| compound | symmetry | system | theory | remark | result |
|---|---|---|---|---|---|
| Zn5GaSn | P4/mmm | - | r²SCAN | - | N(E) within ~0.2 eV of EF 0.319 states/eV per atom |
| Mo2WSe2Te4 | P-6m2, No. 187 | -1.5% biaxial strain in the (0001) plane | DD-PBE0 | - | calculated band-gap energy 0.98 eV |
| Ga2Mn | P4/mmm, No. 123 | - | RPA@PBEsol | doubtful: it includes the strain energy of another functional's geometry | formation energy per atom -0.20 eV/atom |
| CuZrTi | I4mm, No. 107 | - | r²SCAN | - | V/N 17.2 Å3/atom |